clean Mo(110), H2 adsorbed on a full inhibitor layer of trimethoxy(propyl)silane (bound by Si(nPr)(OMe)3 → SiC5H13O2* + CH2O* + ½ H2; 2.0 per nm²), 1.54 nm² periodic slab model
functional: transition-state theory on r²SCAN+rVV10
remark: this method missed its lab check on layers' densities and losses
log10(ν_des / s⁻¹) for desorption of the intact molecule at 250 °C: 11.3
log10 of the rate constant for non-dissociative desorption in s⁻¹ at 150 °C: 11.8
log10 of the rate constant for non-dissociative desorption in s⁻¹ at 250 °C: 11.7
log10 of the rate constant for non-dissociative desorption in s⁻¹ at 350 °C: 11.6
log10 of the rate constant for non-dissociative desorption in s⁻¹ at 450 °C: 11.6

clean W(110), WOCl4 adsorbed on a full inhibitor layer of (dimethylamino)trimethylsilane (bound by SiMe3(NMe2) → SiC5H14N* + ½ H2; 2.0 per nm²), 1.48 nm² periodic slab model
functional: transition-state theory on r²SCAN+rVV10
remark: not checked against measurements; with estimated vibrations
log10(ν_des / s⁻¹) for desorption of the intact molecule at 400 °C: 17.7